Simulation summary

Si52N56H16 supercell representing Si-rich amorphous SiN:H with 13 at% H, reaction Si-N + H2 → Si-H + H-N of one molecule with one Si-N bond, at one 1.79 Å bond picked as typical, with the attacked Si bonded to 1 H, 2 N and 1 Si, and the leaving N to 3 Si at angles of 108° and 115° to the bond, at the transition state / r2SCAN+rVV10 (remark: the glass is a bond-switching model; other bonds change too) / imaginary wavenumber with the rest of the glass held still 1143 cm-1 / distance from the attacked Si to the leaving N 2.19 Å / distance from the attacked Si to the molecule's attacking H 1.61 Å / distance from the molecule's attacking H to the transferred H 0.97 Å / distance from the leaving N to the transferred H 1.40 Å
porous OSG (SiCOH) with CH3/Si = 2/3 (Si27C18O45H54 cell), reaction Si-O + HF → Si-F + H-O of one molecule with one Si-O bond, at one 1.63 Å bond picked as typical, with the attacked Si bonded to 3 O and 1 C, and the leaving O to 2 Si at an angle of 133° to the bond, at the transition state / r2SCAN+rVV10 (remark: the glass is a bond-switching model) / imaginary wavenumber with the rest of the glass held still 320 cm-1 / distance from the attacked Si to the leaving O 1.78 Å / distance from the attacked Si to the molecule's F 1.98 Å / distance from the molecule's F to the transferred H 1.32 Å / distance from the leaving O to the transferred H 1.08 Å
hydrogenated amorphous silicon nitride (SiN:H) with 20% H (modelled as Si44N62H26), reaction Si-H + CH3OH → Si-OCH3 + H2 of one molecule with one Si-H bond, at one 1.48 Å bond picked as typical, with the attacked Si bonded to 1 H and 3 N, and the leaving H to 1 Si, at the transition state / r2SCAN+rVV10 (remark: the glass is a bond-switching model) / imaginary wavenumber with the rest of the glass held still 776 cm-1 / distance from the attacked Si to the leaving H 1.70 Å / distance from the attacked Si to the molecule's O 1.97 Å / distance from the molecule's O to the transferred H 1.36 Å / distance from the leaving H to the transferred H 0.89 Å
organosilica glass (SiCOH) with Si:CH3 = 3:1 (model composition Si30C10O55H30), reaction Si-O + HF → Si-F + H-O of one molecule with one Si-O bond, at one 1.63 Å bond picked for a low product, with the attacked Si bonded to 3 O and 1 C, and the leaving O to 2 Si at an angle of 151° to the bond, at the transition state / r2SCAN+rVV10 (remark: the glass is a bond-switching model) / imaginary wavenumber with the rest of the glass held still 324 cm-1 / distance from the attacked Si to the leaving O 1.81 Å / distance from the attacked Si to the molecule's F 1.98 Å / distance from the molecule's F to the transferred H 1.27 Å / distance from the leaving O to the transferred H 1.11 Å
a-SiCN:H (39 at.% H, Si36N22C28H54), reaction Si-H + H2S → Si-SH + H2 of one molecule with one Si-H bond, at one 1.49 Å bond picked for a low transition state, with the attacked Si bonded to 1 H, 2 N and 1 C, and the leaving H to 1 Si, at the transition state / r2SCAN+rVV10 (remark: the glass is a bond-switching model; other bonds change too) / imaginary wavenumber with the rest of the glass held still 83 cm-1 / distance from the attacked Si to the leaving H 2.58 Å / distance from the attacked Si to the molecule's S 3.22 Å / distance from the molecule's S to the transferred H 2.49 Å / distance from the leaving H to the transferred H 0.75 Å
standard-density a-SiO2 network prepared by the bond-switch technique, reaction Si-O + H2O → Si-OH + H-O of one molecule with one Si-O bond, at one 1.62 Å bond picked for a low transition state, with the attacked Si bonded to 4 O, and the leaving O to 2 Si at an angle of 122° to the bond, at the transition state / r2SCAN+rVV10 (remark: the glass is a bond-switching model; the attacked bond doesn't fully break) / imaginary wavenumber with the rest of the glass held still 988 cm-1 / distance from the attacked Si to the leaving O 1.79 Å / distance from the attacked Si to the molecule's O 1.79 Å / distance from the molecule's O to the transferred H 1.32 Å / distance from the leaving O to the transferred H 1.13 Å
a-SiC:H with 42 at.% H (modeled as Si40C44H60), reaction Si-H + NH3 → Si-NH2 + H2 of one molecule with one Si-H bond, at one 1.48 Å bond picked as typical, with the attacked Si bonded to 1 H, 1 C and 2 Si, and the leaving H to 1 Si, at the transition state / r2SCAN+rVV10 (remark: the glass is a bond-switching model; a higher saddle may lie on the way) / imaginary wavenumber with the rest of the glass held still 455 cm-1 / distance from the attacked Si to the leaving H 2.40 Å / distance from the attacked Si to the molecule's N 1.85 Å / distance from the molecule's N to the transferred H 1.14 Å / distance from the leaving H to the transferred H 1.22 Å
HfO2 in non-crystalline form, reaction Hf-O + CH3OH → Hf-OCH3 + H-O of one molecule with one Hf-O bond, at one 2.2 Å bond picked as typical, with the attacked Hf bonded to 8 O, and the leaving O to 3 Hf at angles of 103° and 144° to the bond, at the transition state / r2SCAN+rVV10 (remark: a learned potential made the glass; other bonds change too; the attacked bond doesn't fully break) / imaginary wavenumber with the rest of the glass held still 435 cm-1 / distance from the attacked Hf to the leaving O 2.32 Å / distance from the attacked Hf to the molecule's O 2.32 Å / distance from the molecule's O to the transferred H 1.08 Å / distance from the leaving O to the transferred H 1.43 Å
BPSG with an atomic ratio B:P:Si = 3:2:14 (modeled as Si28B6P4O75), reaction P-O + HF → P-F + H-O of one molecule with one P-O bond, at one 1.56 Å bond picked as typical, with the attacked P bonded to 4 O, and the leaving O to 1 P and 1 Si at an angle of 134° to the bond, at the transition state / r2SCAN+rVV10 (remark: the glass is a bond-switching model; the highest of 2 saddles; the H passes by way of another atom; a higher saddle may lie on the way) / imaginary wavenumber with the rest of the glass held still 787 cm-1 / distance from the attacked P to the leaving O 2.18 Å / distance from the attacked P to the molecule's F 1.54 Å / distance from the molecule's F to the transferred H 2.68 Å / distance from the leaving O to the transferred H 1.25 Å